DFT results

compound  symmetry  theory  remark  maximum zone-center phonon frequency (no LO-TO splitting) [cm⁻¹]
Cd$_{5}$S$_{4}$Te  P3m1  MACE-MPA-0 (machine-learned potential)  without LO-TO splitting  269